DFT (r2SCAN) gives TaNb2Ti2N5 (space group P3m1, no. 156) a heat of formation of -1.44 eV/atom. PET-OMAD-S (machine-learned potential) predicts that BAl2P2As (space group I-4m2, no. 119) has a heat of formation of -0.24 eV/atom. hybrid DFT (HSE06) gives W2Ti (space group Cmmm) (remark: doubtful: it includes the strain energy of another functional's geometry) a heat of formation of 0.07 eV/atom. PET-OMAD-S (machine-learned potential) gives Al2SbBi (space group I-42d) a heat of formation of 0.00 eV/atom.